Calculated properties

Ge3SiO8 (#148), antimony-on-germanium substitution, 1 in 6; SCAN (remark: doubtful: it includes the strain energy of another functional's geometry); substitution energy 2.24 eV
(111)-oriented Cs2ZrI6 surface (#225), 20.0 Å film; PBEsol; calculated band gap 1.74 eV
(110)-oriented TiRhCoAl surface (#99), 6.4 Å film; PBEsol; surface energy 1.95 J/m2
In2Bi (#194), neutral indium vacancy (11-fold site), 36-atom cell, In-rich; PET-MAD-S 1.6 (machine-learned potential); formation energy 0.33 eV